Simulation summary

Q: What does HSE06 give for Bi substituting for Si (site 3 of 3) in Mg9Si5 [P63/m] (1 in 10) (remark: doubtful: it includes the strain energy of another functional's geometry)?
A: The substitution energy E_sub is 0.05 eV.

Q: What does rVV10 give for a (010) thin film of AuAsTe (ca. 8 Å thick, in the ordered crystal's own setting, outermost As sites occupied by Bi)?
A: The work function φ is 4.44 eV.

Q: What does r2SCAN give for Ir-site In (In(Ir)) in D019 MoIr3 (1 in every 18 substituted)?
A: The substitution energy E_sub is 1.65 eV.

Q: What does r2SCAN give for PtNi2Si4(11-20) [R-3m] (9.2 Å thick film)?
A: The work function φ is 4.95 eV.

Q: What does rVV10 give for InBiS [C2/m]?
A: The lowest zone-center optical phonon frequency (negative if imaginary) is 37.02 1/cm.

Task: estimate the SCAN result for LiMnCl3 [R-3].
Answer: net magnetic moment μ 1.00 Bohr magnetons per atom

Task: estimate the vdW-DF result for InGa2P2Sb(010) [Cm] (6.2 Å thick film) (remark: doubtful: it includes the strain energy of another functional's geometry).
Answer: surface formation energy 0.60 J m-2

Q: What does HSE12 give for a nanosheet of InRhF6 [C2/m] (2-layer-thick film)?
A: The me* is 1.09 m0.

Task: estimate the HSE06 result for Ta2NbP(010) [Cmcm] (4.8 Å thick film).
Answer: work function φ 4.33 eV

Q: What does HSEsol give for the (100) surface of Pd5Ag4 [I4/mmm] (16.8 Å film)?
A: The calculated energy band gap is 0.00 eV.

Q: What does PET-OMat-S (machine-learned potential) give for hexagonal tantalum disilicide?
A: The heat of formation is -0.47 eV/atom.
Measurements on it find a formation enthalpy of -28.466 kcal/mol, or -0.41147 eV/atom (298 K).

Q: What does HSE06 give for Au2Pd3Sn2(001) [C2/m] (6.5 Å thick film) (remark: doubtful: it includes the strain energy of another functional's geometry)?
A: The surface formation energy is 0.90 J m-2.

Q: What does PBEsol give for a neutral Ni-site vacancy (V(Ni)) (8-fold site) in Ni2Zn3Sn2 [P63/mmc] (42-atom supercell, elemental reference states)?
A: The E_f is 1.32 eV.

Q: What does HSE06 give for a neutral Pd-on-Ga antisite (Pd(Ga)) in Pd6CuGa [P4/mmm] (supercell size: 32 atoms)?
A: The DOS within ~0.4 eV of EF is 0.681 states/eV per atom.

Q: What does HSE06 give for Ru5Ni(10-10) [R32] (5.3 Å thick film)?
A: The work function φ is 4.60 eV.

Q: What does rev-vdW-DF2 give for a neutral Te-site vacancy (V(Te)) (6-fold site) in TeAs2 [P-3m1] (63-atom simulation cell, Te-rich chemical potentials) (remark: doubtful: it includes the strain energy of another functional's geometry)?
A: The E_f is 1.77 eV.